Crystal	Functional	Work of separation [J/m²]	Shortest distance across [Å]	Contact potential [eV]
cubic cobalt aluminide (110)/cubic ZrRh3(110) stack	r2SCAN+rVV10	4.49	2.49	0.539